DFT results

When Te incorporated on Ge or Si sites at the boundary between the Si0.75Ge0.25 layer and the underlying Si(001) (1.69 x 10^14 cm^-2) is calculated with DFT (r2SCAN) (remark: the alloy is an ordered stand-in), the segregation energy (from the interior of Si) is -0.05 eV, the segregation energy (from the interior of Si0.75Ge0.25) is -0.03 eV and the partition energy (inside Si0.75Ge0.25 less inside Si) is -0.01 eV. We ran r2SCAN+rVV10 with HSE06 band edges on Cmc21 Si2N2O(110) on Pmc21 ScAlN2(010) [wurtzite (10-10)] and found that its valence offset (film less substrate) is -0.35 eV and its conduction offset (film less substrate) is 2.09 eV. When Co3Mo/amorphous Al2O3 is calculated with DFT (r2SCAN) (remark: a learned potential made the glass; this method failed a lab check: effective work function on HfO₂), the effective work function is 4.416 eV. We ran r2SCAN+rVV10 on Fm-3m NbN(100) on Pnma BiF3(010) and found that its shortest distance across is 2.11 Å and its interface dipole is -1.15 eV.